At the r²SCAN level, rhombohedral Ga2AlBN4 (space group R3m) shows a mh* (harmonic average over directions) of 0.553 m0.
According to LDA, hexagonal CsRbS (space group P63/mmc) (remark: doubtful) has a mh* (harmonic average over directions) of 0.629 m0.
According to v2-sregTM, rhombohedral Cs4BeBi2 (space group R-3m) has a mh* (harmonic average over directions) of 1.349 m0.
According to PBEsol, tetragonal Sr3Sc2O6 (space group I4/mmm) has a mh* (harmonic average over directions) of 1.253 m0, a G_Hill of 52.37 GPa, a Young's modulus (Voigt–Reuss–Hill average) of 135.9 GPa, a C11 of 171.9 GPa and a C12 of 110.7 GPa.
According to HSE06, Tl2Ga2AlAs5 (space group I-4m2) (remark: doubtful: the gap is so narrow that the bands may be inverted) has a mh* (harmonic average over directions) of 0.037 m0.
At the PBEsol level, rhombohedral CsRb2PF6 (space group R3) (remark: doubtful: two programs disagree under PBEsol) shows a mh* (harmonic average over directions) of 6.097 m0.
At the PBEsol level, rhombohedral LiScSeTe (space group R3m) shows a mh* (harmonic average over directions) of 0.304 m0, a G_Hill of 28.22 GPa, a Young's modulus (Voigt–Reuss–Hill average) of 69.81 GPa, a C11 of 95.68 GPa and a C12 of 24.68 GPa.
According to r²SCAN, tetragonal MgIn2SnN4 (space group I-42m) has a mh* (harmonic average over directions) of 0.229 m0.
At the HLE17 level, trigonal HfZr2SnC4 (space group P3m1) shows a mh* (harmonic average over directions) of 1.256 m0.
According to PBEsol, CsNaCdTe2 (space group I-4m2) has a mh* (harmonic average over directions) of 0.342 m0, a G_Hill of 10.43 GPa, a Young's modulus (Voigt–Reuss–Hill average) of 26.32 GPa, a C11 of 38.76 GPa and a C12 of 10.54 GPa.
At the r²SCAN level, orthorhombic ZnCd2O3 (space group Cmc21) shows a mh* (harmonic average over directions) of 0.239 m0, a largest normal-mode wavenumber at the simulation cell's Brillouin-zone center of 529.0 cm^-1 and a mixing energy relative to ZnO and CdO in the P63mc structure of -0.369 meV/atom.
At the rVV10 level, tetragonal TlInCd2F4Cl2 (space group I4mm) shows a mh* (harmonic average over directions) of 0.870 m0, a G_Hill of 9.65 GPa, a Young's modulus (Voigt–Reuss–Hill average) of 26.69 GPa, a largest normal-mode wavenumber at the simulation cell's Brillouin-zone center of 401.2 cm^-1, a mixing energy relative to TlCdF2Cl and InCdF2Cl in the P4mm structure of 0.084 meV/atom and a Voigt-Reuss-Hill Poisson ratio ν_VRH of 0.383.
According to r²SCAN, monoclinic Ba2Ag5AsSe5S (space group Cm) has a mh* (harmonic average over directions) of 1.021 m0.
According to r2SCAN+SOC, InGaSe2 (space group P21/m) has a mh* (harmonic average over directions) of 0.641 m0.
At the r2SCAN-L level, orthorhombic In4AlP5 (space group Imm2) shows a mh* (harmonic average over directions) of 0.234 m0.
According to PBEsol, monoclinic Fr2K4I4BrCl (space group Cm) (remark: doubtful) has a mh* (harmonic average over directions) of 1.675 m0.